When a substitutional vanadium impurity at the Nb site in orthorhombic TaNb2W4Mo [Pmmm] (site fraction 1/8) is calculated with r²SCAN+SOC (remark: doubtful: it includes the strain energy of another functional's geometry), the substitution energy is 0.06 eV.